{"formula": "gas-phase reaction CH3CHCHCCH → CH2CHCHCCH + H", "xc": "PBE0-D3(BJ)", "molar reaction enthalpy at 298 K [kJ/mol]": 329.9, "ΔrS at 298 K, 1 bar [J/(mol K)]": 114}
{"formula": "the gas-phase abstraction TiCl4 + SiCl3 → TiCl3 + SiCl4", "xc": "PW6B95-D3(BJ)//ωB97X-D3(BJ)", "remark": "the same calculation in ωB97M-V missed its lab check on transition metals' reaction enthalpies", "ΔH of reaction at 298 K [kJ/mol]": -89.0}
{"formula": "gas-phase reaction BEt3 + NH3 → BEt2(NH2) + C2H6", "xc": "r2SCAN-D4//PBE0-D3(BJ)", "remark": "not checked against measurements", "enthalpy change of the reaction at 298 K [kJ/mol]": -127.7}
{"formula": "gas-phase reaction AlH2(dmap) → AlH(dmap) + H", "case": "dmap: 1-dimethylamino-2-propoxide", "xc": "r2SCAN+rVV10//PBE0-D3(BJ)", "remark": "not checked against measurements", "molar reaction enthalpy at 298 K [kJ/mol]": 353.2}
{"formula": "the gas-phase reaction Mg(OiPr)2 + NH3 → Mg(NH2)(OiPr) + iPrOH", "xc": "ωB97M-V//PBE0-D3(BJ)", "remark": "not checked against measurements", "enthalpy change of the reaction at 298 K [kJ/mol]": 57.3, "reaction free energy at 298 K and 1 bar [kJ/mol]": 46, "reaction free energy at 500 K and 1 bar [kJ/mol]": 37, "reaction free energy at 700 K and 1 bar [kJ/mol]": 26}
{"formula": "gas-phase reaction SeH(NHMe) → Se + MeNH2", "xc": "PBE0-D3(BJ)", "remark": "not checked against measurements", "enthalpy change of the reaction at 298 K [kJ/mol]": 125.5, "molar reaction entropy Δ_rS_m at 298 K and 1 bar [J/(mol K)]": 119}
{"formula": "gas-phase reaction Hf(CH3O)(MeCp)2(CH3) → Hf(HCHO)(MeCp)2 + CH4", "xc": "r2SCAN+rVV10//PBE0-D3(BJ)", "remark": "not checked against measurements", "molar reaction enthalpy at 298 K [kJ/mol]": 97.5}
{"formula": "the gas-phase reaction BiMe3 + HF → BiMe2F + CH4", "xc": "PBE0-D3(BJ)", "remark": "not checked against measurements", "enthalpy change of the reaction at 298 K [kJ/mol]": -75.5, "molar reaction entropy Δ_rS_m at 298 K and 1 bar [J/(mol K)]": 6}